[r2SCAN] H_i in a-In-Ga-O (In:Ga = 2:1), mean across sites (remark: a learned potential made the glass; not checked against measurements; leaves out levels buried in the valence band, so may be too shallow; some of its traps are shallow in r2SCAN, and may ionise in a larger cell): filled Kohn-Sham defect level relative to the conduction band minimum (charge -1, as a hydroxyl beside two trapped electrons) = -0.28 eV
[r2SCAN] single hydrogen atom at an oxygen vacancy site in amorphous In-Ga-Zn oxide, cation ratio In:Ga:Zn = 2:3:1, mean across sites (remark: a learned potential made the glass; not checked against measurements; leaves out levels buried in the valence band, so may be too shallow; some of its traps are shallow in r2SCAN, and may ionise in a larger cell): E_KS − E_CBM for the filled defect level, q = -1 = -0.47 eV
[HISS] H_i in a-Ga-Zn-O (Ga:Zn = 1:1), mean across sites (remark: a learned potential made the glass; not checked against measurements; leaves out levels buried in the valence band, so may be too shallow; some of its traps are shallow in r2SCAN, and may ionise in a larger cell): filled Kohn-Sham defect level relative to the conduction band minimum (charge -1, as a hydroxyl beside two trapped electrons) = -2.26 eV
[HSE06] hydrogen–vacancy complex (one H in V_O) in low-density amorphous InGaZnO4 with ρ = 5.53 g/cm³, mean over the 3 sites having 1 Ga and 2 Zn as neighbours (remark: a learned potential made the glass; not checked against measurements; leaves out levels buried in the valence band; some of its traps are shallow in r2SCAN, and may ionise in a larger cell): E_KS − E_CBM for the filled defect level, q = -1 = -1.00 eV
[DD-PBE0] an O vacancy in amorphous Ga-Zn oxide (Ga:Zn = 2:1), mean over sites (remark: a learned potential made the glass; may be too deep; leaves out levels buried in the valence band, so may be too shallow): E_KS − E_CBM for the filled defect level, q = 0 = -3.55 eV
[r2SCAN] an O vacancy holding one H in amorphous In-Ga-Zn oxide (In:Ga:Zn = 2:1:2), mean over sites (remark: a learned potential made the glass; not checked against measurements; leaves out levels buried in the valence band, so may be too shallow; some of its traps are shallow in r2SCAN, and may ionise in a larger cell): E_KS − E_CBM for the filled defect level, q = -1 = -0.20 eV
[r2SCAN] oxygen vacancy in amorphous In–Ga–Zn–O (In:Ga:Zn = 2:1:1), mean across sites (remark: a learned potential made the glass; probably too shallow; leaves out levels buried in the valence band, so may be too shallow; some of its traps are shallow in r2SCAN, and may ionise in a larger cell): E_KS − E_CBM for the filled defect level, q = 0 = -0.68 eV
[HSE06 (relaxed in HSE06)] O vacancy occupied by a single H atom in a-Ga2O3, mean across sites (remark: a learned potential made the glass; not checked against measurements; leaves out levels buried in the valence band, so may be too shallow): E_KS − E_CBM for the filled defect level, q = -1 = -2.01 eV